Calculated properties

Compound  Space group  Case  Method  Result  experiment
SnSi2CGe2  No. 44  +2.4% equibiaxial strain in (100)  PBE  lattice constant a 3.804 Å; lattice constant b 11.60 Å; lattice constant c 5.556 Å; density 4.501 g/cm³; mean distance to the nearest neighbour 2.158 Å; shortest distance from Sn to its first shell of neighbours 2.318 Å  -
CuGaSe2 (copper gallium diselenide)  No. 194  +1.5% equibiaxial strain in (0001)  PBEsol  lattice constant a 3.846 Å; lattice constant c 14.40 Å; density 5.242 g/cm³; mean distance to the nearest neighbour 2.334 Å; shortest distance from Ga to its first shell of neighbours 2.602 Å; longest distance from Ga to its first shell of neighbours 2.602 Å  unstrained CuGaSe2 (chalcopyrite, I-42d): density 5.56 g/cm³
Mo2Ti2CN3  No. 156  -  PBE  lattice constant a 2.889 Å; lattice constant c 11.17 Å; density 7.026 g/cm³; mean distance to the nearest neighbour 2.160 Å; shortest distance from N to its first shell of neighbours 2.142 Å; longest distance from N to its first shell of neighbours 2.215 Å  -
TiGeSi2N4O2  No. 1  -  PBEsol  lattice constant a 5.069 Å; lattice constant b 5.491 Å; lattice constant c 5.508 Å; density 3.229 g/cm³; mean distance to the nearest neighbour 1.711 Å; shortest distance from Ti to its first shell of neighbours 1.811 Å  -
ZrTi5  P-6m2  -  PBEsol  lattice constant a 2.941 Å; lattice constant c 14.11 Å; density 5.192 g/cm³; mean distance to the nearest neighbour 2.835 Å; shortest distance from Zr to its first shell of neighbours 2.941 Å; longest distance from Zr to its first shell of neighbours 3.059 Å  -
Cs2Mn6O7  P42/mnm  -  PBE+U  lattice constant a 11.29 Å; lattice constant c 3.735 Å  -
Sn2NiCu5  No. 38  P = 2.5 GPa  PBEsol  lattice constant a 4.234 Å; lattice constant b 5.358 Å; lattice constant c 9.410 Å; density 9.550 g/cm³; mean distance to the nearest neighbour 2.561 Å; shortest distance from Cu to its first shell of neighbours 2.515 Å  -
In3BP4  No. 215  -  PBEsol  lattice constant a 5.533 Å; density 4.697 g/cm³; mean distance to the nearest neighbour 2.229 Å; shortest distance from P to its first shell of neighbours 2.046 Å; longest distance from P to its first shell of neighbours 2.046 Å  -